Computed values

Within r2SCAN0, Sr23Ca8CrO32 (P4/mmm) is found to have a ρ of 4.70 g/cm³ and a formation energy with respect to competing phases of 62 meV/atom.
Within r2SCAN, a dilute In solute in Ag5Au4 (I4/mmm) is found to have an E_sol(In) of -0.32 eV, a solution energy of In at the solubility limit of 0.13 eV, a relaxation volume of the In solute of 3.8 Å3 and a binding energy of the indium–vacancy complex of 0.19 eV.
chalcopyrite CuAlS₂ was studied in an optimally tuned hybrid with spin-orbit coupling, where its theoretical band-gap energy equals 3.55 eV. Experimentally, it has a band gap of 3.49 eV (chalcopyrite, 300 K, direct, electroreflectance).
The (211) surface of KTaO₃ (Pm3̄m) was studied in r2SCAN+rVV10, where its surface energy γ equals 1.31 J m⁻².
The (0001) surface of La₂In (P6̄m2) was studied in r2SCAN, where its surface energy γ equals 0.87 J m⁻².
The (112) surface of ZrNi2Si2 (I4/mmm) (no spin) was studied in r2SCAN, where its surface energy γ equals 2.11 J m⁻².
Ti on Ta's site in CaTa4O11 (P6322) was studied in the study of a defect (r2SCAN, against HSE06's band edges), where its defect formation energy at mid-gap under the most favorable growth conditions equals 0.43 eV.
Within DD-RSH-CAM with spin-orbit coupling, CuVO₃ (C2/c) is found to have a theoretical minimum direct energy gap less the fundamental gap with the dielectric-dependent range-separated hybrid DD-RSH-CAM of 0.10 eV.
The (001) surface of KCu3Sb2 (C2/m) was studied in r2SCAN, where its surface energy γ equals 0.34 J m⁻².
C49 HfSi₂ (Cmcm) was studied in r2SCAN, where its crystal elongation from the Wulff construction equals 1.02, its Wulff shape flatness equals 1.19, its percentage area of the main crystallographic form in the equilibrium habit equals 31 %, its ⟨γ⟩_Wulff equals 1.574 J m⁻², its 5 nm particle formation energy equals -0.359 eV atom⁻¹ and its equilibrium morphology sphericity equals 0.94.
The neutral O vacancy (V_{O}) in wolframite-type ScNbO₄ was studied in r2SCAN with the RPA's correction, where its RPA-corrected E_vac (most electronegative element) equals 6.23 eV.
The (011̄) surface of Rb₂PbO₂ (P1̄) was studied in r2SCAN+rVV10, where its EA (semi-local DFT) equals 1.18 eV and its semilocal ionization energy equals 3.31 eV.
Within r2SCAN+rVV10, the (010) surface of Ag₂CdSiS₄ (Pmn2₁) is found to have a surface energy γ of 0.35 J m⁻².
The (11-23) surface of Ti11ReB24 (R-3m) was studied in r2SCAN, where its surface energy γ equals 3.48 J m⁻².
The (112) surface of MgCu3Au4 (I4/mmm) was studied in r2SCAN, where its electron work function equals 4.58 eV.
Within r2SCAN+D4, BiSbS₃ (Pnma) is found to have a ρ of 5.67 g/cm³ and a formation energy with respect to competing phases of 2 meV/atom.
Within r2SCAN, Ga₄TiO₈ (Cmce) (non-spin-polarized) is found to have a ρ of 5.46 g/cm³ and a cohesive energy E_c of 5.30 eV atom⁻¹.
The (010) surface of Cd₃O₂S (Cc) was studied in band alignment in G0W0 (on r2SCAN's bands), where its quasiparticle ionisation energy (IE) from G_0W_0 equals 7.02 eV and its depth of the G0W0 conduction band minimum below the vacuum level at the most stable surface equals 5.90 eV.
Within r2SCAN, the (100) surface of BiPdS (P2₁3) (slab: large) is found to have an E_ads of OOH (r2SCAN) of 3.928 eV.
Cu on Cd's site in MgCd3Te4 (P-43m) was studied in the study of a defect (r2SCAN+rVV10, along one configuration coordinate), where its defect luminescence FWHM at 300 K equals 0.24 eV and its Huang-Rhys factor of the defect equals 11.2.
Pb₂Te₃ (C2/c) was studied in r2SCAN+rVV10, where its volume equals 34.0 Å³/atom.
The (101̄0) surface of Hf₂Ge (P6̄2m) was studied in r2SCAN, where its electron work function equals 3.92 eV.
Within r2SCAN, the (101̄0) surface of ordered CsSe₀.₅S₀.₅ (P31m) (remark: perhaps lowered by a distortion) is found to have a surface energy γ of 0.23 J m⁻².
PbO2 (Pnma) was studied in r2SCAN, where its bulk elastic modulus equals 111 GPa. In experiments on it, the bulk modulus is 225 GPa (PbCl2 type).